Computed values

We ran r²SCAN+rVV10 on InTl4I5 (010) (Immm, no. 71) (6.9-Å-thick slab) and found that its E_vac − E_CBM is 2.3 eV. We ran BEEF-vdW on ZnAcAsO (101) (P4/nmm, no. 129) (7.6-Å-thick slab) and found that its E_vac − E_CBM is 2.3 eV.